Computed values

## gas-phase ion-pair formation e⁻ + MgH(NHMe) → Mg(NHMe)⁺ + H⁻ + e⁻
r²SCAN-D4//ωB97X-D3(BJ) results
remark: not checked against measurements
thermochemical threshold at 0 K: 9.26 eV